First-principles data

Crystal & Case & Method & Remark & Result \\
\hline
Re-doped 2H-MoS2 (P63/mmc) with 2% of Mo sites substituted (3.7×10²⁰ cm⁻³) & layered crystal in bulk form, neutral dopant superlattice, r2SCAN+rVV10 cell parameters of the undoped host, SOC excluded & LAK on r2SCAN+rVV10 geometries & not checked against measurements; its carriers are neither clearly free nor bound & magnetic moment per dopant 0.72 μB; magnetic moment on Re 0.29 μB; magnetic moment on Re's neighbors 0.02 μB \\
F-43m AlSb containing 2.7×10²⁰ cm⁻³ of Ge_Al defects (1.56% of Al sites) & periodically arranged neutral impurities, cell dimensions from r2SCAN+rVV10 for the undoped crystal, no spin-orbit interaction & TASK on r2SCAN geometries & not checked against measurements & magnetic moment per dopant 0.90 μB; magnetic moment on Ge 0.15 μB; magnetic moment on Ge's neighbors 0.35 μB \\